Calculated properties

The Ti<sub>Zr</sub>–C<sub>O</sub> pair in monoclinic zirconium(IV) oxide (charge +1, spin 1/2, on the O site with 3 Zr at a mean 2.09 Å, about C1 symmetry, nucleus: Zr with 6 O at 2.04 to 2.28 Å and 1 C at 2.69 Å, 2.69 Å from the atom with the most spin) was studied in HSE06 hybrid DFT (remark: this charge is never the stable one), where its net spin on the atom (in its Voronoi cell) equals 0.019 electrons, its net s spin on the atom (in its PAW sphere) equals 0.002 electrons, its net p spin on the atom (in its PAW sphere) equals 0.001 electrons, its net d spin on the atom (in its PAW sphere) equals 0.008 electrons and its net f spin on the atom (in its PAW sphere) equals 0.001 electrons.